With WC, we obtain for a (001) slab of rock-salt cadmium oxide (4.7 Å slab) (remark: doubtful: it includes the strain energy of another functional's geometry) a surface energy of 0.69 J/m². Experiment gives CdO (Fm-3m) a mean surface energy of 0.5 J/m² (rough surface enthalpy from heat of dissolution of powder, heat of solution calorimetry).

With optB88-vdW, we obtain for a (111) slab of W₃Ni (No. 221) (8.9 Å slab) (remark: doubtful: it includes the strain energy of another functional's geometry) a surface energy of 2.95 J/m².

Calculations on a (110) slab of calcium hydride fluoride (No. 216) (5.7 Å slab) with PBE+D3(BJ) yield a surface energy of 0.79 J/m².

With PBE, we obtain for a (001) slab of ferrite (iron) (9.9 Å slab) a surface energy of 2.52 J/m². When Fe (bcc, Im-3m) is measured, the mean surface energy is 2.1 J/m².

With LDA, we obtain for a (001) slab of sodium antimonite (No. 15) (8.7 Å slab) a surface energy of 0.59 J/m².

Calculations on the (001) surface of Ru2Al3 (I4/mmm) (14.3 Å film) with r2SCAN yield a surface energy of 1.39 J/m².

With PBE+D4, we obtain for a (100) slab of Sr₄As₂O (No. 139) (4.9 Å slab) (remark: doubtful: it includes the strain energy of another functional's geometry) a surface energy of 0.62 J/m².

Calculations on a (010) slab of ordered Mg₀.₅Zn₀.₅O (No. 8) (8.2 Å slab) with rigid-ion Morse (force field) yield a surface energy of 1.27 J/m².

With LDA, we obtain for a (100) slab of Ni₂InSb (No. 31) (7.7 Å slab) (remark: doubtful: it includes the strain energy of another functional's geometry) a surface energy of 1.38 J/m².

With revPBE, we obtain for a (11-20) slab of RuIr (No. 166) (5.4 Å slab) (remark: doubtful: it includes the strain energy of another functional's geometry) a surface energy of 2.74 J/m².

Calculations on the (010) surface of W2TiVO8 (Cmmm) (10.3 Å film) with PBE (remark: doubtful) yield a surface energy of 0.90 J/m².

Calculations on a (010) slab of HfWO₄ (No. 65) (13.9 Å slab) with PBEsol yield a surface energy of 0.94 J/m².

With r2SCAN, we obtain for a (101) slab of Ca₃Cu₂O₄Cl₂ (No. 139) (7.6 Å slab) (remark: doubtful: it includes the strain energy of another functional's geometry) a surface energy of 0.98 J/m².

Calculations on the (010) surface of VCoSi (Pnma) (8.8 Å film) with MACE-MPA-0 (machine-learned potential) yield a surface energy of 2.71 J/m².

Calculations on a (110) slab of gold (No. 229) (6.9 Å slab) with PBE (remark: doubtful: it includes the strain energy of another functional's geometry) yield a surface energy of 0.70 J/m². When Au (Fm-3m) is measured, the mean surface energy is 1.37 J/m² (in ultra high vacuum or helium).

Calculations on a (010) slab of silver copper sulfide (No. 62) (5.9 Å slab) with r2SCAN yield a surface energy of 0.32 J/m².

Calculations on a (100) slab of Sr₂ZrTiO₆ (No. 87) (8.4 Å slab) with PET-MAD-S 1.6+D3(BJ) (machine-learned potential) yield a surface energy of 1.47 J/m².

With PBE, we obtain for the (110) surface of WMo3 (P4/mmm) (6.7 Å film) a surface energy of 3.01 J/m².

With PBEsol, we obtain for a (010) slab of PdAuSn₈ (No. 21) (11.7 Å slab) (remark: doubtful: it includes the strain energy of another functional's geometry) a surface energy of 0.41 J/m².

Calculations on the (100) surface of In5N4As (Imm2) (5.5 Å film) with PBE yield a surface energy of 0.91 J/m².

With PBEsol, we obtain for a (11-20) slab of WC-type molybdenum monocarbide (8.7 Å slab) a surface energy of 3.77 J/m².

With SevenNet-0 (machine-learned potential), we obtain for the (010) surface of WMoSi4 (Cmmm) (3.9 Å film) a surface energy of 1.54 J/m².

With PBE, we obtain for the (11-20) surface of In3AlN4 (P3m1) (6.9 Å film) (remark: doubtful: it includes the strain energy of another functional's geometry) a surface energy of 1.20 J/m².

With PET-OMAD-S (machine-learned potential), we obtain for a (11-20) slab of Ga₃As₂Sb (No. 156) (4.1 Å slab) a surface energy of 0.49 J/m².